First-principles data

Crystal  Case  Theory  Remark  Result
α-cristobalite SiO2 cut along the (101) plane and hydroxylated to 4.9 Q³ Si–OH groups per nm²  etch step (*O)SiF3 + HF(g) + NH3(g) → *OH + NH3(g) + SiF4(g) (HF breaking the last Si-O back bond, with NH3 as the proton's relay), A_cell = 1.63 nm²  HSE06-D3(BJ)//r²SCAN+rVV10  not checked against measurements; a proton is already shared or passed in the adsorbed state  co-adsorption energy of the two reactant molecules (negative if bound) -1.75 eV
β-Si3N4(0001) surface with 6.0 NH2/nm² and 6.0 NH/nm²  reaction N-SiH(NMe2)2* + NH3 + NH3 → N-SiH(NH2)(NMe2)* + HNMe2 + NH3 (co-reactant's ligand exchange; following N-H* + SiH(NMe2)3 → N-SiH(NMe2)2* + HNMe2; the grafted Si is bonded to one NH of the surface), A_cell = 1.50 nm²  HSE06-D3(BJ)//r²SCAN+rVV10  not checked against measurements  co-adsorption energy of both molecules before reaction, negative if bound -0.68 eV; final-state energy with the by-product desorbed, referenced to the isolated reactants 0.27 eV; reaction energy from separated reactants to separated products at the most favorable site found 0.07 eV; net energy change for adsorption plus surface reaction, starting from separated reactants and excluding product desorption -0.46 eV; E_des of both gaseous products 0.73 eV